According to RPBE, HfSiC2 (P3m1) (remark: doubtful) has a conduction-band effective mass of 0.67 m₀.
According to rigid-ion Morse (force field), Mg4ZrSnO8 (P2/m) has a volume of 11.4 A^3/atom.
According to r²SCAN, TiAgAl2 (P3m1) has a DOS near EF (about ±0.2 eV) of 0.903 states/eV per atom.
According to GGA-PBE, Hf8C5 (R-3m) (remark: doubtful: the average over energy may be far from the value at the Fermi level itself, and can even change the other way) has a DOS near EF (about ±0.4 eV) of 0.392 states/eV per atom.
At the GGA-PBEsol level, Cu2ScAlO4 (P-3m1) shows a static k value of 11.4.
According to r2SCAN+rVV10, ordered PbSe0.75Te0.25 (P4mm) has a conduction-band effective mass of 0.17 m₀.
According to GGA-PBE, CoIr2GeSi4 (Pm) (at 12 GPa) has a volume of 13.6 A^3/atom.
According to GGA-PBE, FeSe (P63/mmc) (spins ferromagnetic) has a DOS near EF (about ±0.4 eV) of 0.994 states/eV per atom, a spin polarisation near the Fermi level of -36.80 % and a largest atomic spin magnetic moment of 2.194 μB.
According to r²SCAN, MoSiC2 (P3m1) has a DOS near EF (about ±0.2 eV) of 0.400 states/eV per atom, a modulus of rigidity (Hill average) of 90.91 GPa, a modulus of elasticity (Hill average) of 240.9 GPa, a C11 of 356.4 GPa, a C12 of 152.3 GPa and a C13 of 145.2 GPa.
At the MACE-MPA-0 (machine-learned potential) level, Ga7SbAs8 (Pm) shows a modulus of rigidity (Hill average) of 20.62 GPa, a modulus of elasticity (Hill average) of 54.57 GPa, a νH of 0.323, a longitudinal sound velocity vl (polycrystalline) of 3.929 km s⁻¹, a speed of sound (shear waves, polycrystal) of 2.009 km s⁻¹ and a Debye temperature ΘD from the average sound velocity of 230.5 K.
According to TPSS, Ba2TiPbO6 (Amm2) (remark: doubtful: it includes the strain energy of another functional's geometry) has a formation energy of -2.46 eV/atom.
At the Stillinger-Weber (force field) level, ordered ZnS0.75Se0.25 (P3m1) shows a volume of 20.6 A^3/atom.